Task: estimate the DFT-PBEsol result for monoclinic NaVF4 (P21/c, No. 14).
Answer: theoretical widest band gap in the vicinity of the Fermi level 1.039 eV and theoretical E_LUMO − E_HOMO 0.000 eV

Q: What does r2SCAN+rVV10 give for tetragonal Pb4CdS5(001) (I4/m, No. 87) (5.9 Å slab)?
A: The IP is 4.82 eV.

Task: estimate the DFT-HSE06 result for the (010) surface of NaO (Immm) (19.4 Å film).
Answer: theoretical Eg^dir 3.003 eV

Task: estimate the N12 result for orthorhombic Sc4In3N7 (Immm, No. 71).
Answer: theoretical widest band gap in the vicinity of the Fermi level 1.282 eV and theoretical E_LUMO − E_HOMO 1.282 eV

Task: estimate the DFT-r2SCAN result for the (110) surface of AmP (Fm-3m) (10.0 Å film).
Answer: E_vac − EF 3.40 eV

Task: estimate the DFT-r2SCAN result for Zn_Al (13-fold site) in trigonal IrAl2 (P31m, No. 157) (1 out of 36).
Answer: unit-cell parameter a 7.102 Å, cell parameter along the c axis 2.970 Å, average of the 13 shortest interatomic distances from the doping site 2.795 Å and atomic volume change ΔΩ/Ω0 -0.026 %

Task: estimate the HISS result for the (001) surface of ScSbO4 (P21/c) (10.5 Å film).
Answer: electron affinity (EA) 3.84 eV

Task: estimate the r2SCAN+D3(BJ) result for a 2D sheet of monoclinic RhTeCl (C2/m, No. 12) (3-layer stack).
Answer: mean nearest-neighbor separation 2.529 Å, vertical distance between the top and bottom atoms 14.27 Å and average spacing between neighboring layers 5.761 Å

Q: What does TPSS give for tetragonal ordered MgS0.5Te0.5(110) (I-42d, No. 122) (8.6 Å slab)?
A: The electron affinity (EA) is 3.02 eV.

Q: What does DFT-HSE06 give for the (110) surface of Ag2GeSbS4 (Pmn21) (10.3 Å film)?
A: The IP is 5.40 eV.

Q: What does DFT-PBEsol give for tetragonal Ti4WCo3(110) (P4/mmm, No. 123) (10.7 Å slab)?
A: The mean density of states in a window of roughly ±0.2 eV centred on EF is 0.975 states/eV per atom.

Task: estimate the DFT-PBEsol result for monoclinic BaAg3Sb2(110) (C2/m, No. 12) (4.4 Å slab).
Answer: surface energy γ 0.66 J m⁻²

Q: What does DFT-r2SCAN give for Pd substituting for Ru (14-fold site) in Ru3AuAl4 (Pmmm) (1 in 12)?
A: The unit-cell parameter a is 3.084 Å, the cell length b is 4.210 Å, the cell parameter along the c axis is 8.501 Å, the average of the 14 shortest interatomic distances from the doping site is 2.815 Å and the atomic volume change ΔΩ/Ω0 is 0.427 %.

Q: What does OFR2 give for cubic Ta3Zn2N (P4132, No. 213) (remark: doubtful: it includes the strain energy of another functional's geometry)?
A: The enthalpy of formation is -0.61 eV per atom.

Task: estimate the MVS result for a (110)-oriented film of ZrAg4 (roughly 14 Å in thickness, corresponding to a {210} face of the cubic parent).
Answer: E_vac − EF 4.32 eV

Q: What does HSEsol give for tetragonal V4Cr5(100) (I4/mmm, No. 139) (8.6 Å slab)?
A: The theoretical VBM–CBM gap is 0.00 eV.

Task: estimate the HSE06+D3(BJ) result for Se_Br in trigonal HfVBr6 (P-31m, No. 162) (1 out of 18).
Answer: theoretical widest band gap in the vicinity of the Fermi level 1.900 eV, theoretical E_LUMO − E_HOMO 1.900 eV, total magnetization of the cell 8 μ_B and maximum local spin moment 2.589 μ_B

Task: estimate the DFT-HSE06 result for La5Y3Bi4As2Te2 (Cm).
Answer: theoretical VBM–CBM gap 0.00 eV

Q: What does r2SCAN-L give for a neutral Ge interstitial in Y2Ni4SnGe3 (P-4m2) (30-atom cell)?
A: The mean density of states in a window of roughly ±0.4 eV centred on EF is 0.529 states/eV per atom.

Task: estimate the r2SCAN+SOC result for tetragonal Zr2TiAu(110) (P4/mmm, No. 123) (8.8 Å slab).
Answer: theoretical VBM–CBM gap 0.00 eV

Q: What does DFT-PBEsol give for a neutral Ge vacancy (site 4 of 4) in SnGe4 (C2/m) (30-atom cell) (remark: doubtful: it relaxed to a cell whose proportions differ from the given one's by over 8%)?
A: The mean density of states in a window of roughly ±0.4 eV centred on EF is 0.247 states/eV per atom.

Task: estimate the DFT-HSE06 result for CuHg2GaTe4 (I-42m).
Answer: theoretical widest band gap in the vicinity of the Fermi level 0.593 eV and theoretical E_LUMO − E_HOMO 0.593 eV

Q: What does DFT-PBEsol give for the (100) surface of GaAl2N3 (I-4m2) (9.4 Å film)?
A: The surface energy γ is 2.26 J m⁻².

Q: What does DFT-PBEsol give for Pt_Al[0] (site 2 of 3) in tetragonal Sr2Pt3PdAl4 (P-4m2, No. 115) (vs. pure elements, 30 atoms/cell)?
A: The formation enthalpy is 0.80 eV.